Compound & Space group & Method & Remark & Heat of formation [eV/atom] \\
\hline
SnTiSrBaO6 & P4mm & PBEsol & - & -2.77 \\
Be3CdS4 & P3m1 & WC & - & -0.90 \\
BiSe3 & P4/mmm & PBE+D3(BJ) & - & 0.17 \\
Mn2CuAl & Pmmm & PBE+rVV10L & doubtful: it includes the strain energy of another functional's geometry & -0.02 \\
ZnHgCdS3 & P3m1 & PBEsol+D3 & doubtful: it includes the strain energy of another functional's geometry & -0.57 \\
InB3N2P2 & Cm & revPBE+D3(BJ) & doubtful: it includes the strain energy of another functional's geometry & -0.07 \\
MnFe6Pt2Co & P4mm & PET-OMat-S (machine-learned potential) & - & -0.06 \\
RuPtGeSi & Pmn21 & r²SCAN & - & -0.56 \\
AlGa3In2As6 & Cm & PBEsol & - & -0.27 \\
W6FeNi & Pm-3 & r²SCAN & doubtful: it includes the strain energy of another functional's geometry & 0.18 \\
Zn2GeTe3 & P3m1 & LDA & - & -0.17 \\
Mo2S3Se & Cm & LDA & doubtful: it includes the strain energy of another functional's geometry & -1.00 \\
CrFeB8 & C2/m & PBE & - & -0.23 \\
W2S3Se & P3m1 & rev-vdW-DF2 & - & -0.59 \\
MoW2Ta & P2/m & PBE & doubtful: it includes the strain energy of another functional's geometry & -0.07 \\
PbSiC2 & P3m1 & MACE-MPA-0 (machine-learned potential) & - & 0.79 \\
Li2AuNbO4 & P-6m2 & PBEsol & - & -1.57 \\
AlBSb2 & P-3m1 & PET-OMAD-S (machine-learned potential) & doubtful: it includes the strain energy of another functional's geometry & 0.35 \\
Sn2Au2Li2Sb3As & Fmm2 & SevenNet-l3i5 (machine-learned potential) & - & -0.22 \\
AlB2N2P & Imm2 & PBE & doubtful: it includes the strain energy of another functional's geometry & -0.80 \\
Cr4NiP & P4/mcc & PBE & - & -0.07 \\
AgBiO2 & R-3m & MACE-MPA-0 (machine-learned potential) & - & -0.91 \\
hexagonal barium zirconium selenide & - & r²SCAN & - & -1.88 \\
Pb2Cs2H3Br3 & Pmm2 & SevenNet-l3i5 (machine-learned potential) & doubtful: it relaxed to a cell whose proportions differ from the given one's by over 8% & -0.58 \\